Computed values

Crystal  Symmetry  System  Method  r_min(Sr–Se), charge state q = 0 [Å]  off-center distance of the Sr dopant, charge state 0 [Å]
MgZn7Se8  F-43m  Sr on Mg's site, an ordered alloy  r2SCAN  2.85  0.04